Calculated properties

r2SCAN+rVV10 predicts that InScTe3 (Cmc21) has an exfoliation energy normalised by in-plane area of 16.5 meV/Å².
optB86b-vdW gives Nb3Se2 (I4/mmm) an exfoliation energy normalised by in-plane area of 30.3 meV/Å².
r2SCAN+D4 gives HfZrS6 (Pm) an exfoliation energy normalised by in-plane area of 16.2 meV/Å².
r2SCAN+D4 predicts that TiSe5 (Cmcm) has an exfoliation energy normalised by in-plane area of 15.0 meV/Å².
r2SCAN+rVV10 gives Bi2BaO4 (C2/m) an exfoliation energy normalised by in-plane area of 22.2 meV/Å² and a non-dispersion part of the exfoliation energy of 6.9 meV/Å².
r2SCAN+rVV10 predicts that germanium ditelluride (GeTe2) (P21/c) has an exfoliation energy normalised by in-plane area of 17.4 meV/Å².
r2SCAN+D4 gives 2H-tungsten(IV) selenide an exfoliation energy normalised by in-plane area of 20.7 meV/Å².
r2SCAN+rVV10 gives RhCaBa2 (Immm) an exfoliation energy normalised by in-plane area of 31.2 meV/Å².